DFT results

Formula & Symmetry & System & Functional & Remark & Result \\
\hline
wurtzite AlN & P63mc & Li on Al's site, charge -1, spin 1/2, about C3v symmetry, nucleus: N with 3 Al at 1.82 to 1.85 Å and 1 Li at 1.95 Å, 3.34 Å from the atom with the most spin, mean of 3 alike & r²SCAN on HSE06 geometries & the sign means little, as η is near 1 & e²Qq/h (¹⁴N) -0.53 MHz \\
wurtzite GaN & P6$_{3}$mc & chromium-for-gallium substitution, charge -1, spin 2, about C3v symmetry, nucleus: N with 3 Ga at 1.92 Å and 1 Cr at 2.02 Å, 2.02 Å from the atom with the most spin & r²SCAN on HSE06 geometries & - & e²Qq/h (¹⁴N) -0.94 MHz; site spin magnetisation (Voronoi-cell integration) 0.019 electrons \\